Calculated properties

crystal	symmetry	case	method	remark	average electron effective mass [m0]
sulvanite-type Cu3TaSe4	-	uniaxial [111] strain of +2.4%	LDA+U	-	0.97
Mg3InAlO6	R3m	-	r²SCAN	-	0.44
Ba3SrZr2O8	Amm2, orthorhombic	uniaxial [001] strain of +3%	PBE	doubtful	0.53
tetragonal SrZrO3	I4/mcm, tetragonal	-	PBEsol	-	0.65
LiCuS	P63/mmc	-	r²SCAN	-	0.21
calcite-type ZnCO3	-	+1.5% isotropic strain within the (0001) plane	WC	-	0.68
Sc3BN4	P21/m, monoclinic	-	r²SCAN	-	0.53
ZrHfSiO6	P2	-	optB88-vdW	-	0.60